DFT results

Al<sub>3</sub>Ir (space group P2/c, #13)
functional: DFT-r2SCAN
avg. NN distance at the Ir site (12 neighbors): 2.739 Å

Al<sub>5</sub>Ir<sub>3</sub> (space group P2/m, #10)
functional: DFT-r2SCAN
avg. NN distance at the Ir site (12 neighbors): 2.746 Å